Simulation summary

Compound & System & Theory & Remark & Result \\
\hline
α-cristobalite SiO2(101) with 4.9 single silanols per nm² & reaction O-H* + SiMe3Cl → O-SiMe2Cl* + CH4 (first ligand exchange), 1.63 nm² cell & r2SCAN+rVV10 & other bonds change too & formed Si-O bond length in the final state (FS) 1.62 angstrom \\
a-Si$_3$N$_4$ surface model with 4.3 NH$_2$ sites and 4.3 NH sites per nm² & etch step (*N)2(*NH)SiF + H2O(g) → (*N)(*NH)SiF(OH) + *NH (H2O breaking the Si-N back bond (to *N)), at the Si atom initially bonded to one F (1.61 Å) and three N (1.70, 1.78, 1.82 Å), 1.82 Å bond cleaved, 1.16 nm² surface cell & r2SCAN+rVV10 & its edge-sharing tetrahedra may be unusually reactive; one patch of a glass that a learned potential made; one site of one small amorphous model; the surface is metastable, as it has a lower form & equilibrium length of the product's new Si-O bond 1.63 angstrom; equilibrium length of the product's new N-H bond 1.02 angstrom \\
hydroxylated α-Al$_2$O$_3$(0001) surface (15.3 bridging OH nm⁻²) & reaction O-H* + SiMe3(OEt) → O-SiMe3* + EtOH (first ligand exchange), A = 1.37 nm² per surface cell & r2SCAN+rVV10 & - & formed Si-O bond length in the final state (FS) 1.71 angstrom \\
Si(100)-(2×1) with H-Si-Si-H surface dimers (one H per dimer atom) & reaction Si-H* + HfCp(OMe)3 → Si-OMe* + HfH(C5H5)(OMe)2 (HfCp(OMe)3 = (cyclopentadienyl)trimethoxohafnium), A = 1.18 nm² per cell & r2SCAN+rVV10 & - & final-state (FS) bond length of the new Si–O bond 1.65 angstrom \\